Calculated properties

Tetrakis(dimethylamido)hafnium adsorbed on a full inhibitor layer of imidazole (bound by imidazole + OH* → C3H3N2* + H2O; 3.3 per nm²), less one molecule per cell, on amorphous HfO2 surface with an OH density of 6.7 nm⁻² (1.19 nm² cell) was studied in rev-vdW-DF2//r²SCAN+rVV10 (remark: not checked against measurements; a better pose may have been missed; one patch of a glass that a learned potential made), where its molecular adsorption energy (negative if bound) equals -1.06 eV. The reaction Ru(EtCp)(NC4H4) → C11H12NRu* + H* (by C-H scission, on the surface's metal atoms; Ru(EtCp)(NC4H4) = (ethylcyclopentadienyl)(pyrrolyl)ruthenium) at a full inhibitor layer of aniline (bound by aniline → C6H6N* + ½ H2; 4.5 per nm²), less one molecule per cell, on clean (100) surface of TiN (1.78 nm² cell) was studied in r²SCAN+rVV10, where its reacting C-H distance at the transition state equals 1.41 Å, its reacting H-Ti distance at the transition state equals 2.59 Å and its reacting C-Ti distance at the transition state equals 2.41 Å.